Calculated properties

an interstitial O at the 180° domain wall on (010) in polar orthorhombic (Pca21) Hf0.5Zr0.5O2 (wall: locally Pbca with tetragonal pattern reversed and polar layers in register, cation order: alternating planes along c, charge: -2, defect position: (0.5, 0, 1) in nonpolar parent cell, wall area per defect: 53 Å², wall motion: O crosses cation plane) was studied in r²SCAN+rVV10 (remark: not checked against measurements), where its barrier for the same area of wall without the defect equals 0.743 eV.

Y in place of Hf paired with a vacancy of O at the 180° domain wall on (010) in polar orthorhombic (Pca21) HfO2 (with the tetragonal pattern reversed and the polar layers in register, which is locally Pbca, charge +1, defect at (0, 0, 0) and (-0.25, -0.25, -0.25) of the non-polar parent's cell, 3-fold O site, one defect per 53 Å² of wall, wall moving with oxygen crossing the cation plane) was studied in PBEsol on r²SCAN+rVV10 geometries (remark: not checked against measurements), where its barrier for the same area of wall without the defect equals 0.806 eV.

Within LDA on r²SCAN+rVV10 geometries, the Si_Hf defect at the head-to-tail 90° (011) domain wall in Pca21 HfO2 (b↔c twin, twin operation (a,c,b), charge state 0, defect at (0.5, 0.5, 0) in the nonpolar parent cell, wall area 74 Å² per defect, O atoms remain in their cation tetrahedra during wall motion) (remark: not checked against measurements) is found to have a barrier for the same area of wall without the defect of 0.088 eV.

the V_Al–O_N complex at the 180° (11-20) domain wall in wurtzite AlN (armchair IDB, q = -2, defect sites (0.333, 0.667, 0) and (-0.333, 0.333, 0) in the nonpolar reference cell, 1 complex per 107 Å² of boundary, IDB constrained to migrate as a flat plane) was studied in PBEsol on r²SCAN+rVV10 geometries (remark: not checked against measurements), where its barrier for the same area of wall without the defect equals 1.873 eV.

Al in place of Hf paired with a vacancy of O at the 180° domain wall on (010) in polar orthorhombic (Pca21) HfO2 (with the tetragonal pattern kept and the polar layers in register, charge +1, defect at (0, 0, 0) and (0.25, -0.25, 0.25) of the non-polar parent's cell, 3-fold O site, one defect per 53 Å² of wall, wall moving with oxygen staying in its cation tetrahedron) was studied in r²SCAN on r²SCAN+rVV10 geometries (remark: not checked against measurements), where its barrier for the same area of wall without the defect equals 0.282 eV.

La-for-Hf substitution at the (010)-plane 180° ferroelectric domain wall in o-phase (Pca2_1) Hf0.5Zr0.5O2 (tetragonal pattern preserved, polar layers aligned, layered cation ordering alternating along c, charge state -1, defect at (0, 0, 0) in the nonpolar parent cell, one defect per 53 Å² of wall area, wall motion with O remaining inside its cation tetrahedron) was studied in LDA on r²SCAN+rVV10 geometries (remark: not checked against measurements), where its barrier for the same area of wall without the defect equals 0.080 eV.

Y substituting for Hf paired with an O vacancy at the 180° domain wall on (010) in polar orthorhombic (Pca2₁) Hf0.5Zr0.5O2 (cations ordered in alternating (001) layers, Pbca-type wall reversing the tetragonal pattern but keeping polar-layer registry, q = +1 complex involving a 3-coordinate O site, at (0, 0, 0) and (0.25, -0.25, 0.25) in the paraelectric parent cell, one per 53 Å² of wall, switching path with O going through the cation plane) was studied in HSE06 on r²SCAN+rVV10 geometries (remark: not checked against measurements), where its barrier for the same area of wall without the defect equals 0.849 eV.

Within r²SCAN on r²SCAN+rVV10 geometries, Al in place of Hf paired with a vacancy of O at the 180° domain wall on (110) in polar orthorhombic (Pca21) Hf0.5Zr0.5O2 (with the tetragonal pattern reversed and the polar layers in register, cations ordered in planes that alternate along c, charge +1, defect at (0, 0, 0) and (0.25, -0.25, 0.25) of the non-polar parent's cell, 3-fold O site, one defect per 74 Å² of wall, wall moving with oxygen crossing the cation plane) (remark: not checked against measurements; depends on the cell's width) is found to have a barrier for the same area of wall without the defect of 0.262 eV.

La-for-Hf substitution at the (010)-plane 180° ferroelectric domain wall in o-phase (Pca2_1) HfO2 (with the tetragonal pattern reversed and the polar layers in register, which is locally Pbca, charge -1, defect at (0, 0, 0) of the non-polar parent's cell, one defect per 53 Å² of wall, wall moving with oxygen staying in its cation tetrahedron) was studied in PBEsol on r²SCAN+rVV10 geometries (remark: not checked against measurements), where its barrier for the same area of wall without the defect equals 1.937 eV.